compound  symmetry  case  functional  remark  result
HfFeGe  P31m  neutral Ge vacancy (next to 3 Fe and 6 Hf), 27-atom cell  r2SCAN  -  average DOS within approximately ±0.4 eV of the Fermi level 0.681 states/eV per atom; spin polarization near the Fermi level -30.26 %; total magnetic moment per cell 15.99 Bohr magnetons; largest local magnetic moment (spin contribution) 2.401 Bohr magnetons
eta2-AlCu  C2/m  -  r2SCAN  -  average DOS within approximately ±0.4 eV of the Fermi level 0.201 states/eV per atom
Mg3Ag2Te4  P-43m  substitutional bismuth impurity at the tellurium site, 1 out of 16  PBE+D3  doubtful: it includes the strain energy of another functional's geometry  substitutional energy 2.2 eV
anatase-type ZrO2  -  neutral vacant zirconium site, supercell size: 30 atoms  LDA  -  total magnetic moment per cell 4 Bohr magnetons; largest local magnetic moment (spin contribution) 0.500 Bohr magnetons